First-principles data

K2PtSb2 (space group Cmmm) was studied in r2SCAN, where its net magnetic moment equals 0.00 μB per atom.

Li4AgCrCl8 (space group Cmmm) was studied in r2SCAN+U (remark: the magnetic order is undecided), where its net magnetic moment equals 0.21 μB per atom.

Within r2SCAN+rVV10, CrRuP4 (space group P2/m) is found to have a net magnetic moment of 0.00 μB per atom.

Sr2VO(PO4)2 (space group Cc) was studied in r2SCAN+U (remark: the magnetic order is undecided), where its net magnetic moment equals 0.07 μB per atom.